DFT results

| crystal | space group | theory | result |
|---|---|---|---|
| Na6H4ClF | C2/m | DFT (PBEsol) | theoretical smallest direct gap 3.703 eV |
| AgAuIn4Pd6 | #156 | MS2 | mean atomic volume 16.7 A^3/atom |